Calculated properties

HfO2/SiO2 on Si0.5Ge0.5(001) strained to Si, Si dangling bond (backed by one Ge, one O and one Si) with added F (charge 0; 0.2 Å into the Si0.5Ge0.5 from the Si0.5Ge0.5/SiO2 interface at the channel's upper face; nearest its centre are F at 0.8 Å, Si at 0.8 Å and O at 2.1 Å) in a stack by PBEsol on HSE06 geometries (remark: atoms' shifts narrowly missed their lab check; one small model of the interface; the alloy is an ordered stand-in) → initial-state Si 2p BE with the defect minus that without it, for one atom 0.8 Å from the defect center 0.71 eV, initial-state O 1s BE with the defect minus that without it, for one atom 2.1 Å from the defect center 0.15 eV, initial-state Ge 2p BE with the defect minus that without it, for one atom 2.6 Å from the defect center 0.01 eV, initial-state Si 2p BE with the defect minus that without it, for one atom 2.7 Å from the defect center -0.01 eV, initial-state O 1s BE with the defect minus that without it, for one atom 2.9 Å from the defect center -0.11 eV, initial-state O 1s BE with the defect minus that without it, for one atom 3.1 Å from the defect center -0.08 eV
coherently strained Si0.5Ge0.5 on (001) silicon, Ge vacancy (charge -1; spin moment 1 μB; 3.5 Å into the Si0.5Ge0.5 from the interface; nearest its centre are Si at 1.9 Å, Si at 2.0 Å and Ge at 2.0 Å) in a stack by PBEsol on HSE06 geometries (remark: atoms' shifts narrowly missed their lab check; one small model of the interface) → initial-state Si 2p BE with the defect minus that without it, for one atom 1.9 Å from the defect center 0.29 eV, initial-state Si 2p BE with the defect minus that without it, for one atom 2.0 Å from the defect center 0.19 eV, initial-state Ge 2p BE with the defect minus that without it, for one atom 2.0 Å from the defect center -0.50 eV, initial-state Ge 2p BE with the defect minus that without it, for one atom 2.1 Å from the defect center -0.50 eV, defect-induced Si 2p core-level binding energy shift (initial-state approximation, mean of 2 atoms at 3.5 Å from the defect centre) 0.11 eV, initial-state Si 2p BE with the defect minus that without it, for one atom 3.7 Å from the defect center -0.12 eV
SiO2/Si(110), Si dangling bond (backed by two O and one Si) with added Cl (charge 0; 1.8 Å into the amorphous SiO2 from the interface; nearest its centre are Cl at 1.0 Å, Si at 1.0 Å and O at 2.1 Å) in a stack by PBEsol on HSE06 geometries (remark: atoms' shifts narrowly missed their lab check; one small model of the interface) → initial-state Si 2p BE with the defect minus that without it, for one atom 1.0 Å from the defect center 0.61 eV, initial-state O 1s BE with the defect minus that without it, for one atom 2.1 Å from the defect center 0.09 eV, initial-state O 1s BE with the defect minus that without it, for one atom 2.2 Å from the defect center 0.19 eV, initial-state Si 2p BE with the defect minus that without it, for one atom 2.8 Å from the defect center 0.14 eV, initial-state Si 2p BE with the defect minus that without it, for one atom 3.3 Å from the defect center 0.03 eV, initial-state O 1s BE with the defect minus that without it, for one atom 3.3 Å from the defect center -0.06 eV
SiO2 on the polar faces of 4H-SiC, C dangling bond (backed by three Si, a C adatom over a second-layer C) with N in place of the C (charge +2; 0.1 Å into the 4H-SiC from the interface at the Si face (0001) of 4H-SiC; nearest its centre are N at 0.0 Å, C at 1.6 Å and Si at 1.9 Å) in a stack by PBEsol on HSE06 geometries (remark: atoms' shifts narrowly missed their lab check; one small model of the interface) → defect-induced Si 2p core-level binding energy shift (initial-state approximation, mean of 2 atoms at 3.6 Å from the defect centre) 1.00 eV, initial-state O 1s BE with the defect minus that without it, for one atom 3.7 Å from the defect center 0.86 eV, initial-state Si 2p BE with the defect minus that without it, for one atom 3.7 Å from the defect center 0.96 eV